1. double perovskite La2NiO6Pt(010) slab, slab thickness = 5.7 Å: HSE06 hybrid DFT net spin moment 0.20 μB per atom